First-principles data

| compound | space group | method | remark | magnetic moment per atom [μB/atom] |
|---|---|---|---|---|
| β-Ti3Au | - | r2SCAN+rVV10 | the magnetic order is undecided | 0.00 |
| orthorhombic Ag5Al3 | Amm2 | DFT-r2SCAN | - | 0.00 |
| Mg2P2Se6 | R-3 | r2SCAN+rVV10 | - | 0.00 |
| rhombohedral As8S3 | R-3m | r2SCAN+D4 | - | 0.00 |